DFT results

According to RPBE ΔSCF on r2SCAN+rVV10 geometries, a surface Cu atom (bonded to 9 Cu, and to Si of the adsorbate; level with the adsorbate-free surface's top heavy atom; Cu-Cu 2.50 to 2.54 Å, Cu-adsorbate Si 2.78 Å) beside intact adsorbed SiCl2 on pristine Cu(111) (coverage 1.14 per nm²) (remark: its lab check passed, but had no case like this; at best metastable, as a reacted form is lower) has a core-level Cu 2p3/2 binding energy (from the Fermi level, calibrated to one measured line) of 932.59 eV and a core-level Cu 2p3/2 binding-energy shift (relative to the substrate's own line) of -0.22 eV.
At the r2SCAN ΔSCF on HSE06 geometries level, an O atom (bonded to 2 Al at 1.74 to 1.75 Å with an angle of 107°; 3.7 Å from the defect's centre; 5.4 Å into the amorphous Al2O3 from the interface) at interstitial H (charge -1; 5.4 Å into the amorphous Al2O3 from the interface) in a stack of amorphous Al2O3 on amorphous SiO2 (remark: atoms' shifts narrowly missed their lab check; one small model of the interface; includes a wider rearrangement of the stack; atoms move off their sites) shows a core-level O 1s binding-energy shift (relative to the same atom without the defect) of -0.25 eV.